H2O2 adsorbed on fluorinated monoclinic HfO2(-111), with 18.3 F per nm², coverage 0.76 per nm², intact | r2SCAN+rVV10 (remark: the surface is metastable, as it has a lower form; a bond of the surface opens) | shortest O-Hf bond length between adsorbate and surface 2.33 angstrom | shortest O-H···F hydrogen bond length, from adsorbate H to acceptor F 1.59 angstrom | maximum change in O–H bond length upon adsorption 0.028 angstrom | largest change in oxygen-oxygen bond length on adsorption -0.002 angstrom